Computed values

Task: estimate the BEEF-vdW result for ScPd2Cu in P4/mmm.
Answer: product of resistivity and electron mean free path in the ab plane 37.62 10⁻¹⁶ Ω m² and c-axis resistivity–mean free path product 19.30 10⁻¹⁶ Ω m²

Task: estimate the OFR2 result for Al in Fm-3m (-1.2% uniaxial strain along [111]).
Answer: product of resistivity and electron mean free path in the ab plane 4.968 10⁻¹⁶ Ω m², c-axis resistivity–mean free path product 5.353 10⁻¹⁶ Ω m², strain energy 1.071 meV/atom and uniaxial tensile stress (negative in compression) -1.436 GPa

Task: estimate the PBEsol result for CuPdSrGe2 in I-4m2, #119.
Answer: product of resistivity and electron mean free path in the ab plane 12.46 10⁻¹⁶ Ω m², c-axis resistivity–mean free path product 10.86 10⁻¹⁶ Ω m², Poisson's ratio (Hill) 0.318, speed of sound (longitudinal, polycrystalline) 4.340 km s⁻¹, isotropic aggregate V_S 2.242 km s⁻¹ and Debye temperature from elastic wave velocities 281.2 K

Q: What does PBEsol give for Zr3Y in P4/mmm, #123?
A: The product of resistivity and electron mean free path in the ab plane is 9.927 10⁻¹⁶ Ω m² and the c-axis resistivity–mean free path product is 9.634 10⁻¹⁶ Ω m².

Q: What does PBEsol give for Ga2Zn2ScSr in P-3m1, #164?
A: The product of resistivity and electron mean free path in the ab plane is 15.19 10⁻¹⁶ Ω m², the c-axis resistivity–mean free path product is 25.63 10⁻¹⁶ Ω m², the Poisson's ratio (Hill) is 0.205, the speed of sound (longitudinal, polycrystalline) is 4.716 km s⁻¹, the isotropic aggregate V_S is 2.873 km s⁻¹ and the Debye temperature from elastic wave velocities is 346.2 K.

Q: What does r2SCAN give for WAl in P63/mmc?
A: The product of resistivity and electron mean free path in the ab plane is 8.026 10⁻¹⁶ Ω m² and the c-axis resistivity–mean free path product is 6.972 10⁻¹⁶ Ω m².

Task: estimate the PBEsol result for Al2InIr3 in P4/mmm, #123.
Answer: product of resistivity and electron mean free path in the ab plane 16.34 10⁻¹⁶ Ω m², c-axis resistivity–mean free path product 10.17 10⁻¹⁶ Ω m², Poisson's ratio (Hill) 0.304, speed of sound (longitudinal, polycrystalline) 5.015 km s⁻¹, isotropic aggregate V_S 2.660 km s⁻¹ and Debye temperature from elastic wave velocities 363.3 K

Task: estimate the PBEsol result for YSc2Ni3 in P4/mmm.
Answer: product of resistivity and electron mean free path in the ab plane 7.887 10⁻¹⁶ Ω m², c-axis resistivity–mean free path product 8.548 10⁻¹⁶ Ω m², Poisson's ratio (Hill) 0.324, speed of sound (longitudinal, polycrystalline) 5.264 km s⁻¹, isotropic aggregate V_S 2.684 km s⁻¹ and Debye temperature from elastic wave velocities 353.3 K